First-principles data

Q: What does r2SCAN on r2SCAN+rVV10 geometries give for 2H-WSe2 (P63/mmc) with P on 1.56% of the Se sites (5.0×10²⁰ cm⁻³) (bulk layered crystal, periodic array of neutral dopants, at the undoped r2SCAN+rVV10 lattice, no spin-orbit coupling) (remark: not checked against measurements)?
A: The calculated band gap of the pristine host is 1.136 eV.

Task: estimate the r2SCAN meta-GGA result for L12 LuAl3 (r2SCAN structure).
Answer: ballistic-limit conductance per cross-sectional area, current crossing the (001) plane 0.574 ×10¹⁵ S/m², ballistic-limit conductance per cross-sectional area, current crossing the (110) plane 0.569 ×10¹⁵ S/m² and ballistic-limit conductance per cross-sectional area, current crossing the (111) plane 0.544 ×10¹⁵ S/m²

Q: What does HSE06 ΔSCF on r2SCAN+rVV10 geometries give for a C atom (in C3H12HfN3; bonded to 3 H and C) of the adsorbed product of the step N-Hf(NH2)(NEtMe)2* + NH3 → N-Hf(NH2)2(NEtMe)* + HNEtMe (earlier: Hf(NEtMe)4 binds at N-H and loses NEtMe as HNEtMe, then NH3 replaces the grafted group's NEtMe with NH2, releasing HNEtMe) on NH2/NH-terminated β-Si3N4(0001) with 6.0 NH2 nm⁻² and 6.0 NH nm⁻² (coverage 0.67 per nm²) (remark: not checked against measurements; the product may have lower forms)?
A: The C 1s BE shift referenced to C attached to 3 H and one C in TEMAHf vapor is -1.62 eV.

Task: estimate the DD-r2SCAN result for Rh on Hf's site in monoclinic HfO2 (space group P21/c) (net spin 0 μB at charge -1 and 1 μB at charge -2) (remark: such values missed their lab check).
Answer: PL FWHM (0 K, electron capture, initial charge -1) 0.50 eV

Q: What does r2SCAN+rVV10 give for a neutral Al atom on Ga's site in GaAs (111)A (clean, 2x2 reconstruction) (1.66 nm² cell)?
A: The Bader charge of the Al atom (in the top atomic layer) is 1.92 e, the Bader charge of the Al atom (in the third atomic layer) is 2.07 e and the Bader charge of the Al atom (in the fifth atomic layer) is 2.11 e.

Task: estimate the PBEsol ΔSCF on r2SCAN+rVV10 geometries result for an O atom (in ClMoO2; bonded to Mo) of the adsorbed product of the step O-H* + MoO2Cl2 → O-MoO2Cl* + HCl on La2O3(0001) (hexagonal, hydroxylated, 10.0 OH/nm²) (coverage 0.83 per nm²) (remark: not checked against measurements; one of several forms of this termination; the surface is metastable, as it has a lower form; the product may have lower forms; a little less sure, as it converged slowly).
Answer: O 1s core-level shift with respect to Mo-bound O in gaseous MoO2Cl2 -3.88 eV

Q: What does r2SCAN meta-GGA give for H_i in a-In-Zn-O (In:Zn = 5:1) (charge -1, with H bonded to In at 1.77 Å, In at 1.89 Å, and 2.64 Å from the nearest O) (remark: a learned potential made the glass; this method's wavenumbers just missed their lab check)?
A: The frequency of the highest harmonic H mode is 1804 cm-1 and the net charge on H by Bader partitioning is -0.41 e.

Task: estimate the LAK on r2SCAN geometries result for the 96 O atoms in InGaZnO4 in a low-density amorphous state at 5.24 g/cm³ (defect-free, quenched sample 8) (remark: such values missed their lab check; a learned potential made the glass).
Answer: avg. ¹⁷O QCC magnitude (C_Q, all sites) 3.80 MHz, mean absolute ¹⁷O C_Q of the 68 OM3 sites (M = metal) 4.49 MHz and mean absolute ¹⁷O C_Q of the 28 OM4 sites (M = metal) 2.11 MHz

Q: What does B2GP-PLYP-D3(BJ)//ωB97X-D3(BJ) give for the V(O)H + H channel of gas-phase V(O)H2 dissociation (remark: not checked against measurements)?
A: The dissociation energy at 0 K is 2.51 eV.

Q: What does r2SCAN+rVV10 give for a shorted capacitor of tetragonal (P4mm) BaTiO3 (001) between SrO-ended SrRuO3(001) electrodes (25 cation planes thick, ending in TiO2, cubic perovskite SrRuO3 strained to fit the film, abrupt single-domain model, planes counted from the interface that the polarization points away from) (remark: not checked against measurements)?
A: The Bader charge averaged over the cations in cation plane 7 is 2.30 e, the Bader charge averaged over the cations in cation plane 8 is 1.56 e, the Bader charge averaged over the cations in cation plane 9 is 2.30 e, the Bader charge averaged over the cations in cation plane 10 is 1.56 e, the Bader charge averaged over the cations in cation plane 11 is 2.30 e and the Bader charge averaged over the cations in cation plane 12 is 1.56 e.

Task: estimate the r2SCAN meta-GGA result for the aluminum self-interstitial (Al_i) in Al3Zr (zirconium trialuminide) (space group Pm-3m) (remark: this method missed its lab check on diffusion in compounds).
Answer: migration energy 0.04 eV and activation energy for diffusion (formation + migration), stoichiometric crystal at 300 °C 3.43 eV

Q: What does r2SCAN-D4/SMD//B3LYP-D4 with no outer waters give for the aqueous conversion of [CaF(H2O)7]⁺ (dodecahedral, singlet) to [CaF(H2O)5]⁺ (octahedral, singlet) (balanced by liquid water) (remark: not checked against measurements)?
A: The standard free energy change ΔG° at 25 °C is 5.5 kJ/mol.

Q: What does ωB97M-V//ωB97X-D3(BJ) give for the gas-phase reaction LaFCl2⁻ → LaFCl + Cl⁻ (remark: not checked against measurements)?
A: The energy of dissociation at 0 K is 2.92 eV.

Q: What does PBEsol on r2SCAN geometries give for the model's 32 Zr atoms bonded to seven O in the amorphous ZrO2 in a stack of amorphous ZrO2 between TiN(001) electrodes with 5.2 more O per nm² (remark: atoms' shifts narrowly missed their lab check; one small model of the interface; the shift's zero is unsure by a few tenths of an eV)?
A: The mean initial-state ΔEB(Zr 3d) relative to the mean EB at 3–5.5 Å from the metal in amorphous ZrO2 is 0.04 eV, the minimum initial-state ΔEB(Zr 3d) relative to the mean EB at 3–5.5 Å from the metal in amorphous ZrO2 is -0.37 eV and the maximum initial-state Zr 3d core-level shift relative to the mean line in amorphous ZrO2 3 to 5.5 Å from the metal is 0.78 eV.

Task: estimate the ωB97X-D3(BJ) result for the reactant complex of the gas-phase abstraction TiF4 + CH3 → TiF3 + CH3F (doublet).
Answer: ΔS with respect to the free reactants at 298 K and 1 bar -108.7 J/(mol K), Ti–C distance for the extra bond between the two reactants 2.86 Å, bond order (Mayer) of the additional Ti···C bonding interaction between the reactants 0.22, Σq_Hirshfeld (atoms of reactant 1) -0.12 e and sum of atomic spin populations over the first reactant 0.13

Task: estimate the ωB97M(2)//PBE0-D3(BJ) result for the gas-phase reaction Y(NiPr2)3 → YH(NiPr2)2 + iPrN=CMe2 (remark: not checked against measurements; the saddle lies below the separated products).
Answer: enthalpy of activation at 298 K (one step) 95.9 kJ/mol